DFT results

In the lab, SnO2 (P42/mnm) shows a band gap of 3.7 eV (n-type).
Q: What does WC give for rutile SnO2 in P42/mnm (-4.5% uniaxial strain along [110], other dimensions held)?
A: The calculated band-gap energy is 1.4 eV.

Q: What does r2SCAN+D3(BJ) give for InBNAs in Amm2?
A: The calculated band-gap energy is 1.3 eV.

Task: estimate the HSE06 result for MgTiRhAl in F-43m.
Answer: calculated band-gap energy 1.1 eV

Task: estimate the PBEsol+DMFT result for Ir₁₀VTa in C2/m.
Answer: calculated band-gap energy 0.0 eV

Q: What does SCAN give for InPd₆Ta in P4/mmm?
A: The calculated band-gap energy is 0.0 eV.

Q: What does LC-ωPBE give for Sn₄SeTe₃ in R3̄m?
A: The calculated band-gap energy is 3.3 eV.

Task: estimate the HSE06+D3 result for GaCl₂Br in C2/m.
Answer: calculated band-gap energy 5.1 eV

Q: What does rVV10 give for PbMnSeTe in P4mm (remark: not the ground state)?
A: The calculated band-gap energy is 0.0 eV.